[PBEsol] Mg2CuZnO4 (P4mm): formation energy from the elements = -1.87 eV atom⁻¹
[GW (G0W0@PBE)] trigonal S1 Te1 Zn2 (#156): theoretical smallest valence-to-conduction band gap at the same k-point = 1.144 eV